Computed values

| Formula | Symmetry | Functional | Result |
|---|---|---|---|
| SrLa3Ir | Imma | r²SCAN | mean net atomic charge of Sr from Bader analysis 0.94 e; mean net atomic charge of La from Bader analysis 0.51 e; mean net atomic charge of Ir from Bader analysis -2.48 e |
| Rh2TiGe | I4/mmm | r²SCAN | unscreened Drude plasma energy 3.02 eV; minimum unscreened ħω_p over polarizations 1.99 eV; lowest bulk plasmon energy 14.29 eV; total solar absorptance of an opaque surface 47 %; visible light transmission (VLT) through a 10 nm film 17 %; bandwidth of hyperbolic dispersion 0.00 eV |
| LuRu2 | P63/mmc | r²SCAN | bulk modulus 190 GPa |
| TiCuP2 | P4/nmm | r²SCAN | n(Ti 3d) per atom summed over filled states 3.0; occupied Ti 3d band center relative to the Fermi level -3.00 eV; n(Cu 3d) per atom summed over filled states 9.7; occupied Cu 3d band center relative to the Fermi level -4.08 eV; n(P 3p) per atom summed over filled states 3.8; occupied P 3p band center relative to the Fermi level -4.84 eV |